With PBEsol on HSE06 geometries, we obtain for the point defect N_i in Si (charge 0, spin 1/2, about Cs symmetry, nucleus: Si with 1 N at 1.73 Å and 3 Si at 2.29 to 2.65 Å, with the most spin) a ∫(ρ↑ − ρ↓) dV over the atom's Voronoi cell of 0.292 electrons.